Calculated properties

Q: What does ωB97M(2)//PBE0-D3(BJ) give for the gas-phase reaction Zr(MeCp)(OiPr)3 → Zr(MeCp)(OH)(OiPr)2 + propene (remark: not checked against measurements)?
A: The reaction enthalpy at 298 K is 75.6 kJ mol⁻¹.

Q: What does PW6B95-D3(BJ)//ωB97X-D3(BJ) give for the gas-phase formation of AlHF2 and SiHCl2F from AlF3 and SiH2Cl2 via ligand exchange (remark: not checked against measurements)?
A: The enthalpy of reaction at 298 K is 20.5 kJ mol⁻¹.

Task: estimate the ωB97M(2)//PBE0-D3(BJ) result for the gas-phase reaction Cu(OiPr) → Cu(OH) + propene (remark: not checked against measurements).
Answer: reaction enthalpy at 298 K 61.8 kJ mol⁻¹

Q: What does PBE0-D3(BJ)//ωB97X-D3(BJ) give for the gas-phase insertion Ru(CH3)Cp(CO)2 + SiH2 → Ru(SiH2CH3)Cp(CO)2 (remark: the same calculation in ωB97M-V missed its lab check on transition metals' reaction enthalpies)?
A: The enthalpy of reaction at 298 K is -370.5 kJ mol⁻¹.